4H-SiC (space group P63mc), Cl on C's site next to interstitial C, on the hexagonal site of C, net spin 0 μB at charge +1 and 1 μB at charge 0, in a metastable form at charge +1; r2SCAN (remark: it has rearranged away from the named sites; such barriers missed their lab check, and real ones can be far lower); Marcus barrier for electron capture in charge state +1 0.05 eV; classical activation energy for hole capture at charge 0, from the CC diagram 1.41 eV; Marcus barrier height for hole trapping at the defect with charge 0 0.98 eV
bixbyite indium oxide, N_O, spin-polarized, total moment 0 μB at charge state +5 and 1 μB at charge state +4; r2SCAN (remark: it has rearranged away from the named sites; an unsure charge correction; one charge would lose its carrier to a band; the same atoms are lower as another defect; the host also self-traps holes; from an extrapolated curve; such barriers missed their lab check, and real ones can be far lower); Marcus barrier height for hole trapping at the defect with charge +4 0.67 eV